Calculated properties

## amorphous As42Ga8Se39.5Te10.5
r2SCAN+D3 results
remark: a learned potential made the glass
formation energy: -0.084 eV/atom

## amorphous Si0.9Y0.1OxNy (N/(N+O) = 0.08)
DFT-r2SCAN results
remark: a learned potential made the glass
formation energy: -2.815 eV/atom